First-principles data

compound	case	method	remark	result
CH3OH* → CH2OH* + H* on Ir(111) already carrying 3.9 × 10¹⁴ CO/cm²	1.03 nm² surface supercell	harmonic transition-state theory on RPBE//rev-vdW-DF2	the reactant is unbound in this method, so this means little	log10(kf/s⁻¹) at 200 °C 2.7; log10(kf/s⁻¹) at 300 °C 4.4; log10(kf/s⁻¹) at 400 °C 5.6
reaction CHCCHO* + O* → CHCCO* + OH* on the Rh(100) surface	-	harmonic transition-state theory on r²SCAN+rVV10//rev-vdW-DF2	the same calculation in rev-vdW-DF2 missed its lab check on barriers	log10 of the forward reaction rate per site in s⁻¹ at unit coverages and 200 °C -0.9; log10 of the forward reaction rate per site in s⁻¹ at unit coverages and 300 °C 1.7; log10 of the forward reaction rate per site in s⁻¹ at unit coverages and 400 °C 3.5; log10 kb (s⁻¹ per site, unit coverages) at 300 °C 1.4
dissociation of adsorbed Al(CH3)I into adsorbed AlI and CH3 on the (101) surface of θ-CuAl2, Al/Cu-terminated	-	harmonic transition-state theory on optB88-vdW//rev-vdW-DF2	the same calculation in rev-vdW-DF2 missed its lab check on barriers	log10(kf/s⁻¹) at 200 °C 3.3; log10(kf/s⁻¹) at 300 °C 4.8; log10(kf/s⁻¹) at 400 °C 5.8; log10 kb (s⁻¹ per site, unit coverages) at 300 °C 6.7
reaction AlCl3* → AlCl2* + Cl* on Al/Ni-terminated NiAl(110) with 2.4 dmap (1-dimethylamino-2-propoxide) per nm² preadsorbed	1.64 nm² cell, dmap: 1-dimethylamino-2-propoxide	harmonic transition-state theory on r²SCAN+rVV10//rev-vdW-DF2	the same calculation in rev-vdW-DF2 missed its lab check on clean surfaces' barriers; the layer has a lower arrangement that the search missed; the saddle has no imaginary mode on a rigid slab; the layer rearranges into a higher form than its reference, and a lower one may exist; may be too fast, as any rise to the separated fragments isn't counted	log10(kf/s⁻¹) at 200 °C 11.9; log10(kf/s⁻¹) at 300 °C 12.0; log10(kf/s⁻¹) at 400 °C 12.1